DD-PBE0 on HSE06 geometries run on HfZrO4 (Pc), Mg on Hf's site next to Sr on Hf's site, polar orthorhombic phase, Hf and Zr in alternate (001) planes, charge -1, spin 1/2, about C1 symmetry (remark: this charge is never the stable one) finished: total hafnium spin population = 0.00 electrons, total magnesium spin population = 0.00 electrons, total oxygen spin population = 1.00 electrons, total strontium spin population = 0.01 electrons, total zirconium spin population = -0.01 electrons
DD-PBE0 on HSE06 geometries run on orthorhombic HfO₂ (#29), oxygen–silicon defect pair (Oᵢ–Si(Hf)), spin-1/2 center with charge -1 and roughly C1 symmetry (remark: this charge is never the stable one; the electron may be partly the host's own) finished: total hafnium spin population = -0.02 electrons, total oxygen spin population = 1.02 electrons, total silicon spin population = 0.00 electrons
PBEsol on HSE06 geometries run on cubic Y2O3 (Ia-3), Hf on Y's site next to Hf on Y's site, charge -1, spin 1/2, on the Y site with 6 O at a mean 2.28 Å and the Y site with 6 O at a mean 2.28 Å, about C1 symmetry finished: total hafnium spin population = 0.01 electrons, total oxygen spin population = 0.37 electrons, total yttrium spin population = 0.62 electrons
HSE06 run on hafnon (HfO₄Si), titanium–phosphorus defect pair (Ti(Hf)–P(Si)), charge state -3, total spin 1, approximate point group C1 finished: total hafnium spin population = 0.02 electrons, total oxygen spin population = 0.23 electrons, total phosphorus spin population = 0.01 electrons, total silicon spin population = 0.02 electrons, total titanium spin population = 1.72 electrons
r²SCAN on HSE06 geometries run on α-quartz O₂Si, hafnium–hafnium defect pair (Hf(Si)–Hf(Si)), spin-1/2 center with charge -1 and roughly C1 symmetry finished: total hafnium spin population = 0.63 electrons, total oxygen spin population = 0.36 electrons, total silicon spin population = 0.01 electrons